Computed values

* one lead atom on free-standing monolayer 1H-MoSe2 with a vacancy of one molybdenum and three of its selenium neighbours (cut from the upper face): r2SCAN+rVV10 (remark: not checked against measurements; assumes that the spin changes freely; leaving the opening costs more) crossing barrier from the upper face to the lower face, with the landed adatom as initial state 1.15 eV, through-layer migration barrier for an atom landing on the lower face, relative to its landing site 1.13 eV
* reaction N2H4* → 2 NH2* on Ru(0001) precovered with 1.3 dmbd per nm², 1.59 nm² cell, dmbd: 2,3-dimethylbutadiene: optB88-vdW//rev-vdW-DF2 (remark: the same calculation in rev-vdW-DF2 missed its lab check on clean surfaces' barriers) barrier height from the adsorbed reactant to the transition state 0.40 eV, reverse reaction barrier with respect to separately adsorbed products 2.23 eV
* wurtzite-structured Al0.86B0.14N(0001) thin film with molybdenum-terminated MoN(0001) top and bottom electrodes shorted together, N = 8 cation planes, zigzag-chain ordering of the minority cation, MoN (NiAs type) strained to the film, monodomain: r2SCAN+rVV10 (remark: this method missed its lab check; the electrode is strained by up to 6.4%; an interface reacted; includes any change in the interface's bonding) electron barrier change ΔΦn upon polarization switching (away from the electrode minus toward it) -0.18 eV, effective screening length λ_eff -0.006 angstrom
* 4H-SiC(0001), with one OH on each top Si atom, ordered monolayer of the aminosilane C16H37NSi (O-H* + R-SiMe2(NMe2) → O-SiMe2R* + HNMe2, R = dodecyl): r2SCAN+rVV10 on rev-vdW-DF2 geometries (remark: this kind of calculation missed its lab check; on the hexagonally stacked one of this polytype's two terraces; at one density or more, the reference surface relaxed to a lower form) packing density with the lowest energy per molecule among 2.04, 2.44 and 3.05 2.04 molecules/nm²
* amorphous SiO2 containing 1.4 free OH per nm², reaction Si* + Htfac(g) → Si(tfac)* + H* (on O) (tfac = trifluoroacetylacetonate) at a top Si atom (originally bonded to 4 O), surface unit cell of 1.45 nm²: RPBE//r2SCAN+rVV10 (remark: not checked against measurements; one patch of a glass that a learned potential made; the site is in a strained three-membered ring; the surface is metastable, as it has a lower form) reaction energy of the ligand's uptake -0.27 eV
* IGZO (InGaZnO4) [P2/m, no. 10], F_i–Sn_Ga complex, cation-ordered cell, M = 1 μB at charge +1, M = 0 μB at charge 0: r2SCAN meta-GGA (remark: one charge would lose its carrier to a band; this method missed its lab check) E(0/+1) - E_VBM -0.16 eV, E_CBM - E(0/+1) 1.96 eV
* substitutional Ir on the Ta site in amorphous Ta2N, unweighted average over sites: r2SCAN meta-GGA (remark: not checked against measurements; a learned potential made the glass; other atoms move most in some hops; some hops don't start from their lowest state; only 1 site gave a value; sites were chosen for an easy hop of the host's atom) vacancy-mechanism activation energy referenced to Ta self-diffusion, ΔEm − Eb with Eb positive for attraction -1.92 eV
* amorphous In-Ga-Zn oxide (In:Ga:Zn = 3:2:1), In atom (bonded to 6 O; 3.04 Å from the defect) at interstitial H (charge +1; as a hydroxyl; nearest metals In at 2.6 Å, In at 2.6 Å, Ga at 2.6 Å, Ga at 2.7 Å and In at 3.0 Å): r2SCAN meta-GGA (remark: such values missed their lab check, which had only other elements; a learned potential made the glass) QCC C_Q for In-115 89 MHz, quadrupolar asymmetry parameter ηQ 0.65
* clean GaP(001)-2×4 mixed-dimer model, reaction Si2H6(g) → SiH3* + SiH3* (dissociative adsorption; SiH3 goes to the Ga atom and SiH3 to the P atom) at the two atoms of one dimer (bare Ga and bare P), 2.36 nm² surface cell: HSE06-D3(BJ)//r2SCAN+rVV10 (remark: not checked against measurements; the path's product lies well above the lowest) E(product) − E(separated reactants) -0.11 eV
* an O vacancy near the interface of HfO2 on Ge(001), 0.2 Å into the amorphous HfO2 from interface 2, the lower (001) face of Ge against HfO2, at a site bonded to 2 Ge + 1 Hf, Fermi level at the VBM of Ge, against O2 molecules: r2SCAN meta-GGA (remark: one site in one model; includes a wider rearrangement of the stack; not checked against measurements) defect formation energy E_f for q = 0 2.81 eV
* bare α-Al2O3(0001), band of the rock of CH3 bonded to Si (mixed with the antisymmetric Si-C stretch of CH3 bonded to Si; the 2nd highest in wavenumber of 4 such; one mode per cell) at the reacting site after the step SiMe3Cl → SiMe3* + Cl*, 1.4 nm² cell: rev-vdW-DF2 (remark: not checked against measurements; other bonds also changed, which the equation doesn't show; the product may have lower forms) infrared intensity I⊥ (per cell, field perpendicular to the surface plane) 0.5 km/mol
* SiHI2 on the Si-terminated (110) surface of Mo3Si precovered with 17.7 Mo/nm², 1.35 nm² surface supercell: rev-vdW-DF2 (remark: an adsorbed state may be short-lived) q_ads (Bader) -0.45 e, change in work function due to adsorption -0.09 eV, upper end of the adsorbate's harmonic vibrational spectrum 2071 1/cm
* Pd2Si [P-62m], La on Pd's site, the lowest of the inequivalent sites: r2SCAN meta-GGA (remark: not checked against measurements) defect formation energy of dissolved La, chemical potentials fixed by bulk La and bulk Pd 0.20 eV
* rearranged bare C54-TiSi2(001) carrying 11.5 adsorbed S per nm², surface unit cell of 1.57 nm²: r2SCAN+rVV10 (remark: a rebuilt layer, which a real surface needn't reach; from a provisional projection) mean ICOHP of the intact back bonds to Si, Ti before the modification (surface Si bonded to 1 S of the added atoms) -2.44 eV, mean ICOHP of the intact back bonds to Si, Ti after the modification (surface Si bonded to 1 S of the added atoms) -2.42 eV
* gaseous Sc(acac)2Cl, acac: acetylacetonate: ωB97X-D3(BJ) dipole moment 4.97 D
* ZrSiO4 [I41/amd], N on O's site next to N on O's site, charge +1, spin 1/2, about C1 symmetry, nucleus: N with 1 N at 1.36 Å, 1 Si at 1.77 Å and 2 Zr at 2.25 to 2.43 Å, part of the defect, 1.36 Å from the atom with the most spin: PBEsol on HSE06 geometries (remark: a lower, rearranged state exists) isotropic ¹⁴N hfcc 11.3 MHz, dipolar hyperfine coupling T of ¹⁴N (A∥ = A_iso + 2T) 12.9 MHz, ¹⁴N quadrupole coupling constant e²qQ/h 3.71 MHz, atomic spin population (Voronoi partitioning) 0.257 electrons